DFT-r2SCAN gives Ge on Si's site next to Zr on Si's site in alpha-quartz SiO2 [P3221] (net spin 0 μB at charge 0 and 1 μB at charge -1) (remark: the same atoms are lower as another defect; the pair isn't bound at some charges; one vibration describes it poorly; from an extrapolated curve; such values missed their lab check) a Huang Rhys factor (charge -1, from the geometry of charge 0) of 110.

HSE06 on r2SCAN geometries predicts that the recoil ejection of HfCl from the surface of rearranged form of bare monoclinic HfO2(001), then modified (added HCl: 0.9 per nm²) (kick along the outward normal to the group HfCl as a whole with ligands that it shared with its neighbours, which has 5 Hf-O and 1 Cl-Hf bonds to the surface and whose Hf lies 1.97 Å below the highest atom, 1.06 nm² cell at 0 K) (remark: not checked against measurements) has a frozen-atom removal energy (to take neutral HfCl far away with every atom frozen) of 20.69 eV.

rev-vdW-DF2//r2SCAN+rVV10 predicts that the H-covered 4H-SiC(0001) face (H:Si = 1:1 in the top layer) after 1.0 H per nm² are replaced by Br (0.98 nm² slab cell) (remark: on the hexagonally stacked one of this polytype's two terraces; r2SCAN+rVV10 missed its lab check on level shifts) has a shift of the vacuum level from the unmodified surface (against the potential deep in the slab) of 0.13 eV.

TASK on r2SCAN geometries gives titanium-doped Zn2SnO4 (P4122) with Ti substituting on 6.25% of Sn sites (7.7×10²⁰ cm⁻³) (periodically doped with neutral impurities, r2SCAN cell parameters from before doping, excluding SOC) (remark: the same calculation in HSE06 missed its lab check) a calculated change in the band gap on doping (between the host-like band edges) of 0.084 eV.

r2SCAN+rVV10 gives a single Ti adatom on bare C54-TiSi2(001) (remark: probably depends on the cell's size; the thin slab distorts; the surface is metastable, as it has a lower form) a distance to the nearest Si atom (at the easiest hop's saddle) of 2.39 Å, a height above the clean surface's outermost atom (at the easiest hop's saddle) of 1.88 Å, a Bader charge (at the easiest hop's saddle) of 0.69 e and a magnitude of its Hirshfeld spin moment (at the easiest hop's saddle) of 1.45 μB.

PBEsol ΔSCF on r2SCAN geometries predicts that an O atom (bonded to 4 Hf at 2.14 to 2.25 Å; 3.6 Å from the defect's centre; 4.2 Å into the monoclinic HfO2(010) from the electrode's outer plane) at F on O's site (2.4 Å into the monoclinic HfO2(010) from the electrode's outer plane) in a stack of monoclinic HfO2(010) between Pt(111) electrodes (remark: atoms' shifts narrowly missed their lab check; one small model of the interface) has a core-level O 1s binding-energy shift (relative to the same atom without the defect) of 0.16 eV, an initial-state part of the O 1s shift (relative to the same atom without the defect) of 0.13 eV and a final-state (screening) part of the O 1s shift (relative to the same atom without the defect) of 0.03 eV.

DFT-HSE06 gives Mn migration by the interstitial mechanism in rutile SnO2 [P42/mnm] (path: the lowest for long-range travel along one line, charge +2) (remark: the supercell may bias an open shell's anisotropy; not checked against measurements) a slope of the migration barrier with tensile biaxial strain in the (001) plane of -4 meV/% and a slope of the migration barrier with tensile strain under uniaxial stress along [100] of -1 meV/%.

harmonic transition-state theory on optB88-vdW//rev-vdW-DF2 predicts that the Langmuir–Hinshelwood reaction between Al(N(CH3)2)2* and RuF5* yielding Al(N(CH3)2)2F* and RuF4* on the Al/Ru-terminated RuAl(110) slab (remark: the same calculation in rev-vdW-DF2 missed its lab check on barriers; a lower path, on which other bonds change too, may exist) has a log10 of the forward rate constant in s⁻¹ (200 °C, per site at unit coverages) of 9.0, a log10 of the forward rate constant in s⁻¹ (300 °C, per site at unit coverages) of 9.7, a log10 of the forward rate constant in s⁻¹ (400 °C, per site at unit coverages) of 10.2 and a log10 of the backward rate constant in s⁻¹ (300 °C, per site at unit coverages) of -8.5.

DD-PBE0 on HSE06 geometries gives Rh on Ga's site in beta-Ga2O3 [C2/m] (charge +1, spin 1/2, on the Ga site with 6 O at a mean 2.00 Å, about Cs symmetry, nucleus: Rh with 6 O at 1.93 to 2.03 Å, part of the defect and with the most spin) (remark: transition-metal guests' couplings missed their lab check; the orbital term is left out, and may be large) an isotropic ¹⁰³Rh hyperfine coupling a of 41.6 MHz and an axial ¹⁰³Rh hyperfine coupling b (A∥ = a + 2b) of 22.8 MHz.

DFT-HSE06 predicts that interstitial H near the interface of HfO2 on Si(001) (0.1 Å into the amorphous HfO2 from interface 2, the lower (001) face of Si against HfO2, bonded to 2 Si at charge +1, bonded to 1 Si at charge -1) (remark: one site in one model) has a net spin moment (charge state -1) of 0.00 μB, a length of the H atom's shortest bond, to Si (charge state -1) of 1.494 Å and an intrinsic atomic orbital (IAO) charge of the H atom (charge state -1) of -0.09 e.

DFT-r2SCAN gives an O atom (bonded to 4 In; 3.78 Å from the defect) at two interstitial H from a split H2 (charge 0; as one H on metal and a hydroxyl; the metals nearest to either H are In at 1.7 Å, In at 2.7 Å, In at 2.8 Å, In at 2.9 Å and In at 3.2 Å) in In2O3 in the amorphous state (remark: such values missed their lab check; a learned potential made the glass; includes a lasting rearrangement of the glass) a quadrupole coupling C_Q of ¹⁷O of 1.21 MHz and a field-gradient asymmetry η of 0.05.

DFT-r2SCAN gives a cobalt interstitial defect (Co_i) in theta-Al2O3 (in the most stable geometry along its diffusion pathway) (remark: a rival form or path lies close; the supercell may bias an open shell's anisotropy; not checked against measurements) a lowest principal value of the elastic dipole (positive if it expands the crystal) (charge 0) of 6.5 eV, a middle principal value of the elastic dipole (positive if it expands the crystal) (charge 0) of 18.3 eV and a highest principal value of the elastic dipole (positive if it expands the crystal) (charge 0) of 21.2 eV.

DFT-r2SCAN gives selenium on the phosphorus site adjacent to an indium vacancy defect (Se_P–Vac_In) in zinc-blende InP [#216] (lowest-energy configuration for each charge state) a transition level above valence band (-1/-2) of 0.48 eV, a pressure coefficient of the transition level's height above the valence band (-1/-2) of -23 meV/GPa and a pressure coefficient of the transition level's depth below the conduction band (-1/-2) of 108 meV/GPa.

r2SCAN+rVV10 on rev-vdW-DF2 geometries gives an ordered monolayer of the carboxylic acid C7H6O2 (R-COOH → RCOO* + ½ H2, R = phenyl) on unmodified tantalum (110) (molecular coverage 5.21 nm⁻², 2 per periodic cell) (remark: not checked against measurements) a work function of the uncoated surface of 5.02 eV.

BEEF-vdW on rev-vdW-DF2 geometries gives an ordered monolayer of the amine C4H11N (R-NH2 → RNH2*, R = butyl) on bare Pd(111) (3.81 molecules per nm², 1 per cell) (remark: not checked against measurements; r2SCAN+rVV10's magnetism here may be an artefact) a reaction energy per molecule (from the uncoated surface and the gas, negative if favourable) of -0.71 eV and a work function of the uncoated surface of 5.47 eV.

binary-encounter-Bethe (BEB) theory on Hartree-Fock orbitals with an ωB97M-V threshold predicts that gaseous SiCl2(NH2)2 (name: diaminodichlorosilane) (remark: this method missed its lab check) has a peak total electron-impact ionization cross section of 13.5 Å².

DFT-HSE06 gives C on O's site next to La on Zr's site in HfZrO4 [Pc] (polar orthorhombic phase, Hf and Zr in alternate (001) planes, charge 0, spin 1/2, on the O site with 1 Hf and 2 Zr at a mean 2.11 Å, about C1 symmetry, nucleus: C with 1 O at 1.44 Å, 1 Hf at 2.16 Å, 2 Zr at 2.18 to 2.88 Å and 1 La at 2.53 Å, part of the defect and with the most spin) an isotropic ¹³C hyperfine coupling a of 63.5 MHz, an axial ¹³C hyperfine coupling b (A∥ = a + 2b) of 62.2 MHz, a net spin on the atom (in its Voronoi cell) of 0.685 electrons, a net s spin on the atom (in its PAW sphere) of 0.020 electrons and a net p spin on the atom (in its PAW sphere) of 0.336 electrons.

LC-ωPBE-D3(BJ)/SMD//B3LYP-D4 gives the aqueous reaction Si(NHSiH3)F2-NHSiH3 + F⁻ + NH4⁺ (Si–N cleavage, silicon nitride cluster model) (associative alternative to the most favorable pathway found, 1 M etchant as a preformed complex, 3 added explicit waters) (remark: this method missed its lab check; ωB97M-V's Si-N barriers are far below those from measured etch rates) a Gibbs energy barrier at 25 °C (largest rise from the reactants or any minimum reached first) of 54.0 kJ/mol.

RPBE predicts that Ge diffusion along the Σ7 (21-30)[0001] symmetric tilt grain boundary in hcp Ru (remark: the same calculation in r2SCAN missed its lab check; may depend on the cell's width) has a migration barrier of the Ge interstitial or interstitialcy (along [4-510]) of 3.05 eV.

rev-vdW-DF2 predicts that the reaction TaNI3* → TaNI2* + I* on N-terminated ε-TaN(10-11) (remark: the saddle has no imaginary mode on a rigid slab) has a Ta-I distance in the transition state (breaking bond) of 3.37 Å, a net Bader charge on the adsorbate in the transition state of -0.99 e and a zero-point correction to the forward barrier of 0.00 eV.

DFT-r2SCAN gives an O atom (bonded to 2 In and 1 Ga; 3.49 Å from the defect) at interstitial H (charge -1; as a hydroxyl; nearest metals In at 2.3 Å, In at 2.4 Å, In at 2.7 Å, In at 2.9 Å and In at 2.9 Å) in a-InGaO (In:Ga = 3:1) (remark: such values missed their lab check; a learned potential made the glass; metals trap two of the electrons, and in HSE06 such forms are almost never as stable as charge +1) a quadrupole coupling C_Q of ¹⁷O of 5.74 MHz and a field-gradient asymmetry η of 0.39.

rev-vdW-DF2 gives SiH2I at Ni-terminated Ni2Si(100) (δ phase, b < a < c axis convention) precovered by 5.7 I per nm² (slab cell with a surface area of 1.05 nm²) (remark: an adsorbed state may be short-lived) a shortest bond from adsorbate Si to surface Ni of 2.23 Å, a shortest bond from adsorbate I to surface Ni of 2.64 Å, a longest Si-H bond length within the adsorbate of 1.50 Å and a Si-I bond length within the adsorbate of 2.79 Å.

DFT-HSE06 gives gold on the zinc site (Au_Zn) in B4 ZnO (q = +1, Au displaced from the lattice site after relaxation) a distance from Au to O (the 2 nearest O among the neighbors of Au and of its starting site) of 1.97 Å, a stretching force constant between Au and O (the 2 nearest O among the neighbors of Au and of its starting site) of 16.1 eV/Å², a distance from Au to O (the 3rd to 4th nearest O among the neighbors of Au and of its starting site) of 2.26 Å and a stretching force constant between Au and O (the 3rd to 4th nearest O among the neighbors of Au and of its starting site) of 2.1 eV/Å².

rev-vdW-DF2 predicts that the reaction CHC* → CH* + C* on Sc/Si-terminated ScSi(010) (axes c < a < b) (remark: not checked against measurements) has a reaction energy (each species adsorbed separately) of 0.60 eV.

HSE06 on r2SCAN geometries gives a Ga atom (bonded to 4 O; 3.12 Å from the defect) at an O vacancy holding one H (charge -1; as H on metal; the missing O was bonded to 2 In and 1 Ga; nearest metals Ga at 1.6 Å, In at 1.9 Å, In at 2.4 Å, In at 3.1 Å and Ga at 3.1 Å) in a-InGaO (In:Ga = 2:1) (remark: such values missed their lab check; a learned potential made the glass; metals trap two of the electrons, and in HSE06 such forms are almost never as stable as charge +1) a quadrupole coupling C_Q of ⁷¹Ga of -17.5 MHz.

DFT-r2SCAN gives Ge3N4 [#176] (β-Si3N4 structure, uniaxial tensile stress along [0001]) a true tensile stress (at 1% tensile strain) of 3.82 GPa, a true tensile stress (at 2.5% tensile strain) of 9.21 GPa, a true tensile stress (at 5% tensile strain) of 17.1 GPa, a true tensile stress (at 7.5% tensile strain) of 23.6 GPa, a true tensile stress (at 10% tensile strain) of 28.9 GPa and a true tensile stress (at 12.5% tensile strain) of 32.9 GPa.

r2SCAN with half a core hole predicts that an O atom (of a hydroxyl; neighbours Ga at 1.88 Å (which has 4 O), Zn at 2.15 Å (5 O), In at 2.32 Å (6 O); H at 1.023 Å; 1.02 Å from the defect) at interstitial H (charge +1; as a hydroxyl; nearest metals In at 2.5 Å, Ga at 2.6 Å, Zn at 2.6 Å, In at 2.6 Å and In at 2.7 Å) in a-InGaZnO (In:Ga:Zn = 3:1:1) (remark: such values missed their lab check; a learned potential made the glass) has a shift of the onset of the O K-edge absorption (relative to the same atom without the defect) of 2.23 eV and a shift of the centroid of the O K-edge absorption (relative to the same atom without the defect) of 2.04 eV.

r2SCAN+rVV10 gives the ligand transfer F* + TiCl4 → Cl* + TiFCl3, which hands Cl to the added Zr atom (originally bonded to 6 F; already with 2 Cl in place of as many F) on β-ZrF4(100) with one extra ZrF4 unit (1.54 nm² slab cell) (remark: not checked against measurements) an adsorption energy before reaction (negative if bound) of -0.93 eV and a reaction energy (from the separated reactants to the adsorbed products, before desorption) of -0.33 eV.

optB88-vdW//rev-vdW-DF2 predicts that Si3H8* → SiH3SiH2SiH2* + H* on Co/Si-terminated CoSi(100) with 3.4 preadsorbed CH2CHCH2 per nm² (slab cell with a surface area of 1.17 nm²) (remark: not checked against measurements; the layer rearranges into a higher form than its reference, and a lower one may exist; it may split as it lands) has a reaction energy (each species adsorbed separately) of 0.28 eV.

LC-ωPBE-D3(BJ)/SMD//B3LYP-D4 predicts that the nucleophilic cleavage by F⁻ of the Si–N bond in the Si(NH2)2(OH)-NHSiH3 cluster model of Si3N4 in aqueous media (no added explicit water, 1 mol L⁻¹ etchant, associative reaction path) (remark: this method missed its lab check; with so few waters the barrier may be far off; ωB97M-V's Si-N barriers are far below those from measured etch rates) has a Gibbs energy barrier at 25 °C (largest rise from the reactants or any minimum reached first) of 83.2 kJ/mol and a log10 of the Eyring rate per bond in s⁻¹ (25 °C, 1 mol/L of etchant) of -1.8.

r2SCAN+rVV10 predicts that Eu-substituted m-phase ZrO2 (P21/c) with a Eu cation fraction of 12.5% and a compensating O-vacancy fraction of 3.12% (σ = 0, single SQS configuration, Zr28Eu4O62) has a density of 5.999 g/cm³ and an effective polar phonon frequency of 333 cm-1.

harmonic transition-state theory on rev-vdW-DF2 predicts that the reaction Cu(Me-amd)* → Cu(CH3NC(CH3)NCH2)* + H* on Al-terminated θ-CuAl2(001) precovered with 6.2 C2H5 per nm² (1.46 nm² cell, Me-amd: N,N'-dimethylacetamidinate) (remark: this method missed its lab check on clean surfaces' barriers; the surface itself rearranges; the layer rearranges into a higher form than its reference, and a lower one may exist; the layer has a lower arrangement that the search missed; may be too fast, as any rise to the separated fragments isn't counted) has a log10 of the forward rate constant in s⁻¹ (200 °C) of -1.8, a log10 of the forward rate constant in s⁻¹ (300 °C) of 0.7 and a log10 of the forward rate constant in s⁻¹ (400 °C) of 2.5.